DFT results

Formula; Case; Theory; Remark; Log10 of the uptake rate on Cu(111) over that on SiOCH (150 °C); Log10 of the uptake rate on Cu(111) over that on SiOCH (250 °C); Log10 of the uptake rate on Cu(111) over that on SiOCH (350 °C)
pristine Cu(111) against a methylated amorphous SiO2 model of SiOCH bearing 2.8 Si-CH3 and 1.4 OH groups per nm²; initial uptake of HfI4 with no inhibitor, P_prec = 10 Pa; transition-state theory on r²SCAN+rVV10 (no better than guessing on published processes); "this method missed its lab check on sticking probabilities; first steps on ideal surfaces, not a film's selectivity; one patch of a glass that a learned potential made; the slab may have a lower form; this approach missed its lab check on selectivity; uptake on Cu(111) may be too high"; 0.4; 1.3; 1.9